compound	space group	system	method	remark	result
Si0.5Ge0.5(100)(2×1) with two H per dimer (one on each atom)	-	etch step (*Si)SiH3 → *SiH + SiH2(g) (SiH2 leaving; once the site has reacted with 2 H2), at the Si that loses its 1.48 Å and 2.35 Å bonds, starting from H at 1.48, 1.49, 1.49 Å and Si at 2.35 Å, 1.22 nm² surface cell	HSE06-D3(BJ)//r2SCAN+rVV10	its k-points omit Γ, so the gap may be too wide; may include the relief of strain in an etched pit; one random arrangement of the alloy	computed thin-slab E_gap incl. surface states after reaction and desorption of any volatile product 2.23 eV; position of the slab's highest occupied electronic level after the step and loss of any gaseous product (vacuum level set to zero) -5.29 eV; lowest unoccupied energy level of the slab relative to vacuum after the reaction step and removal of any gaseous product -3.06 eV
cubic elemental silicon (Si)	Fd-3m	S dopant on the Si lattice site at the positive (interstitial) Frank partial, Burgers vector 1/3⟨111⟩, line along ⟨110⟩, fault plane (111), core structure: 5/7 ring, with every atom fourfold, one defect per 15.4 Å of line	HSE06 on r2SCAN geometries	the same calculation in r2SCAN missed its lab check	dislocation binding energy for a Fermi level 0.19 eV above the valence band maximum, positive if attractive 1.19 eV; dislocation binding energy for a Fermi level 0.8 eV above the valence band maximum, positive if attractive 1.80 eV
surface-hydroxylated m-ZrO2(-111) (4.5 OH_br/nm²)	-	C atom (in C6H5S; bonded to H and 2 C; one of 5 alike) of reacted PhSH (split into C6H5S (on Zr) and H (on O)), surface coverage 0.75 nm⁻²	r2SCAN ΔSCF on r2SCAN+rVV10 geometries	not checked against measurements; other products may be lower	core-level C 1s binding-energy shift (relative to C bonded to H and 2 C in gaseous PhSH, a mean over 5 such atoms) -1.39 eV; initial-state part of the C 1s shift (relative to C bonded to H and 2 C in gaseous PhSH, a mean over 5 such atoms) -0.14 eV; final-state (screening) part of the C 1s shift (relative to C bonded to H and 2 C in gaseous PhSH, a mean over 5 such atoms) -1.25 eV
(110) surface of tantalum carrying 0.8 F per nm² on the terrace	-	etch step *TaOF + *F → TaOF2(g) (the Ta is an adatom, and takes F from the terrace), surface area of 1.23 nm² per cell	transition-state theory on rev-vdW-DF2//r2SCAN+rVV10	not checked against measurements; a higher saddle may lie on the way; its electronic state is in doubt; the products lie above the transition state	log10 of the rate constant for crossing the barrier (in s⁻¹) at 25 °C 1.5; log10 of the rate constant for crossing the barrier (in s⁻¹) at 250 °C 6.4; log10 of the rate constant for crossing the barrier (in s⁻¹) at 600 °C 8.9
Ga at an Mo site in a-Mo2C	-	site average	RPBE on r2SCAN geometries	not checked against measurements; a learned potential made the glass; sites were chosen for an easy hop of the host's atom	energy gained on bringing a Mo vacancy from far away to a neighbouring site 0.25 eV
the aqueous cleavage of the Ga-As bond of Ga(OH)2(H2O)-AsH2 (a cluster model of GaAs) by HF	-	no further explicit waters, etchant at 1 mol/L, a path on which the metal first binds the new group	ωB97M-V/C-PCM//B3LYP-D4	this method missed its lab check; in ωB97M-V/SMD it lies below a neighboring minimum, so is no barrier from that side; the vibrations don't confirm a saddle; includes the metal's uptake of water; the metal may hold too few waters	Gibbs energy ΔG of the Ga–As bond-breaking transition state TS3 at 25 °C referenced to infinitely separated reactants -13.6 kJ mol⁻¹
second transition state in the aqueous cleavage of the Si-H bond of Si(SiH3)3-H (a cluster model of silicon) by HF2⁻	-	4 further explicit waters, etchant at 1 mol/L, associative path; at this point: Si-H breaks and H transfer	ωB97M-V/SMD//B3LYP-D4	-	Si(central)–H(leaving) Wiberg index 0.26; IAO partial charge of the central Si 0.40 e; IAO atomic charge on the departing H atom -0.26 e
hexagonal La2O3	P-3m1	Al on La's site next to Zr on La's site, charge +1, atom: O with 1 Al at 1.80 Å, 1 Zr at 2.14 Å and 2 La at 2.47 Å, 1.8 Å from the defect	r2SCAN meta-GGA	-	QTAIM atomic charge of O in the ground state -1.49 e; Δq_Bader(O) relative to the pristine bulk -0.13 e
amorphous oxide with a metal composition of In:Ga:Zn = 3:1:1	-	In atom (bonded to 6 O at 2.10 to 2.34 Å), quenched sample no. 6, free of defects	r2SCAN meta-GGA	such values missed their lab check, which had only other elements; a learned potential made the glass	indium-115 quadrupolar coupling C_Q 175 MHz; EFG asymmetry parameter η 0.82
In-Zn-O in the amorphous phase (In:Zn at. ratio 2:1)	-	O atom (bonded to 2 In and 2 Zn; 3.03 Å from the defect) at interstitial H (charge +1; as a hydroxyl; nearest metals Zn at 2.4 Å, Zn at 2.6 Å, In at 2.7 Å, In at 2.9 Å and In at 2.9 Å)	r2SCAN meta-GGA	such values missed their lab check; a learned potential made the glass; the sign means little, as η is near 1	¹⁷O quadrupole coupling C_Q (eQV_zz/h) -2.01 MHz; EFG asymmetry parameter η 0.94
InAl3As4	P-43m	P on Al's site, an ordered alloy, with the pure elements as reservoirs	r2SCAN with HSE06 band edges	not checked against measurements	defect formation energy with EF halfway between the VBM and CBM 3.17 eV; thermodynamically stable charge state at EF = E_VBM + Eg/2 1 e
an α-In2Se3-type monolayer of AlInSe3 (Se-Al-Se-In-Se from the bottom)	-	the polar form is the one with its fourfold metal below, uniform polarization reversal at fixed lattice, at the transition state	r2SCAN+rVV10	not checked against measurements	shortest aluminum–selenium distance for 6-coordinate aluminum 2.47 angstrom; maximum Al–Se bond length for Al with coordination number 6 3.05 angstrom; shortest indium–selenium distance for 6-coordinate indium 2.54 angstrom; maximum In–Se bond length for In with coordination number 6 3.75 angstrom
reaction Ni(tmeda)Cl2* → Ni(tmeda)Cl* + Cl* on Ni/Si-terminated NiSi(010) (axes b < a < c)	-	tmeda: tetramethylethylenediamine	rev-vdW-DF2	the barrier may be too low, as DFT didn't follow the whole path; it probably has a faster way to split	Ni-Cl bond length in the transition state (breaking bond) 2.60 angstrom; imaginary frequency of the transition state (magnitude, rigid slab) 69 cm-1; total net Bader charge of the adsorbed species in the TS geometry -0.55 e; change in forward activation energy on including zero-point energy -0.02 eV
wurtzite Al0.67Sc0.33N(0001) thin-film capacitor with its top and bottom Pt(111) electrodes shorted together	-	8 cation planes thick, ordered alloy with zigzag chains of the rarer cation, fcc Pt strained to fit the film, abrupt single-domain model, with Ru in place of the metal of the electrode's first plane at its top interface, polarized away from the top interface, at the interface that the polarization points away from	r2SCAN+rVV10	not checked against measurements; an electrode reconstructed	distance along the interface normal from the film's last cations to the 1st electrode layer 2.51 angstrom; corrugation of the electrode plane nearest the film 0.31 angstrom; Bader charge summed over the near half of the electrode, per interface area 2.12 e/nm²; avg. Bader charge, outermost film N -1.90 e; largest outward offset of the film's N from its terminal cation layer 0.76 angstrom
gas-to-solid reaction forming one W(s) from WF6(g) and 3/2 SiH4(g), with 3/2 SiF4(g) and 3 H2(g) as by-products	-	-	r2SCAN+rVV10//rev-vdW-DF2	this method missed its lab check, putting depositions too far uphill	electronic energy of reaction -5.37 eV; free energy change of the reaction at 200 °C, 1 bar of each gas -6.45 eV; free energy change of the reaction at 300 °C, 1 bar of each gas -6.65 eV; free energy change of the reaction at 400 °C, 1 bar of each gas -6.87 eV
Mo-substitutional P in freestanding ML 2H-MoS2	-	-	rev-vdW-DF2	such values missed their lab check	(0/+) donor level above the valence band 0.02 eV; (0/+) donor level below the conduction band 1.70 eV; Fermi-level position of the +1/0 charge-state transition, with the vacuum level as zero -6.14 eV; (-/0) acceptor level above the valence band 0.94 eV; (-/0) acceptor level below the conduction band 0.79 eV; Fermi-level position of the 0/-1 charge-state transition, with the vacuum level as zero -5.22 eV
cubic ruthenium monoaluminide (RuAl)	Pm-3m	suspended (111)-oriented film, 0.78 nm in thickness,, 9 atomic layers, Al-terminated on both sides, ordered Cl adlayer of 6.5 atoms/nm² on the top surface, T = 300 K, transport along [1-21]	PBEsol on rescaled r2SCAN geometries	not checked against measurements	bulk-normalized conductivity (CRTA, same τ as bulk) 0.223
Pd in place of one Ni atom in the top plane of the Ni-terminated δ-Ni2Si(100) surface	-	axes b < a < c	RPBE on rescaled rev-vdW-DF2 geometries	the same calculation in rev-vdW-DF2 missed its lab check on pure metals	segregation energy relative to the equivalent site 4.4 Å below the surface (negative if this site is favored) -0.51 eV
H2 on TaSi2(10-12) with Si termination and an Cl precoverage of 9.2 per nm²	-	in-plane cell area 1.53 nm²	optB88-vdW//rev-vdW-DF2	may include a further rebuilding of the surface; the layer is metastable; a rough estimate, and no saddle	penetration energy of the molecule through the preadsorbed layer vs. gas phase 0.67 eV
In-Ga-O in the amorphous phase (In:Ga at. ratio 1:2)	-	In atom (bonded to 6 O; to 5 O without the defect; 3.65 Å from the defect) at an O vacancy holding one H (charge -1; as H on metal; the missing O was bonded to 1 In and 2 Ga; nearest metals Ga at 1.8 Å, In at 2.1 Å, Ga at 2.4 Å, In at 3.0 Å and Ga at 3.6 Å)	r2SCAN meta-GGA	not checked against measurements; a learned potential made the glass; it may ionize in a larger cell; metals trap two of the electrons, and in HSE06 such forms are almost never as stable as charge +1; without the cell's charged background, about 0.2 eV higher per unit of positive charge; with the core hole its sign may differ	initial-state In 1s core-level shift (CLS) from the mean In binding energy in the defect-free film -0.13 eV; In 1s BE shift (initial state only, same atom, defective minus pristine) -0.06 eV
non-crystalline GeSe2	-	reaction Ge-Se + NH3 → Ge-NH2 + H-Se of one molecule with one Ge-Se bond, at one typical 2.4 Å bond of the attacked GeSe4 unit, leaving Se shared by 2 Ge with a bond angle of 101°, transition-state values	r2SCAN+rVV10	a learned potential made the glass; the highest of 2 saddles; a higher saddle may lie on the way	imaginary vibrational frequency with the remaining glass atoms frozen 159 cm-1; separation between the Ge under attack and the departing Se 4.43 angstrom; Ge···N separation of the attacked centre and the guest molecule's N 1.85 angstrom; distance between the N of the molecule and the transferred H 2.25 angstrom; distance between the leaving-group selenium and the transferring hydrogen 1.48 angstrom
amorphous oxide with a metal composition of In:Ga:Zn = 5:1:3	-	In atom (bonded to 6 O; 2.61 Å from the defect) at interstitial H (charge +1; as a hydroxyl; nearest metals Ga at 2.5 Å, In at 2.6 Å, In at 2.6 Å, In at 2.9 Å and In at 3.1 Å)	r2SCAN meta-GGA	such values missed their lab check, which had only other elements; a learned potential made the glass	indium-115 quadrupolar coupling C_Q 115 MHz; EFG asymmetry parameter η 0.54
m-hafnium(IV) oxide	-	Hf-site Ba complexed with Hf-site Ti (Ba_Hf–Ti_Hf), lowest-energy configuration for each charge state	HSE06 hybrid DFT	not checked against measurements	formation energy change ΔE_form at the VBM for defect charge -2 and a -1.5% hydrostatic change in cell volume 348 meV; formation energy change ΔE_form at the VBM for defect charge -2 and a +1.5% hydrostatic change in cell volume -326 meV; strain-induced shift in formation energy under -2% in-plane biaxial strain on (001), q = -2, EF = E_VBM 590 meV; strain-induced shift in formation energy under +2% in-plane biaxial strain on (001), q = -2, EF = E_VBM -551 meV; formation energy relative to the unstrained crystal at -1% strain under [100] uniaxial stress, charge -2, Fermi energy at the valence band edge 167 meV; formation energy relative to the unstrained crystal at +1% strain under [100] uniaxial stress, charge -2, Fermi energy at the valence band edge -176 meV
the reaction TiI4* + SiCl3* → TiI3* + SiCl3I* on Si-terminated C49-TiSi2(021) (axes a < c < b)	-	-	rev-vdW-DF2	this method missed its lab check; the surface itself rearranges; the barrier may be too low, as DFT didn't follow the whole path	Ea relative to separately adsorbed reactants 1.49 eV